According to r2SCAN meta-GGA, an In atom (bonded to 5 O; 2.80 Å from the defect) at interstitial H (charge -1; as a hydroxyl; nearest metals In at 2.6 Å, Ga at 2.6 Å, In at 2.8 Å, In at 2.8 Å and In at 3.1 Å) in amorphous In-Ga oxide (In:Ga = 3:1) (remark: such values missed their lab check, which had only other elements; a learned potential made the glass; it may ionize in a larger cell; metals trap two of the electrons, and in HSE06 such forms are almost never as stable as charge +1; includes a lasting rearrangement of the glass) has a ¹¹⁵In NQCC (C_Q) of -60 MHz and a quadrupole asymmetry parameter η of 0.74.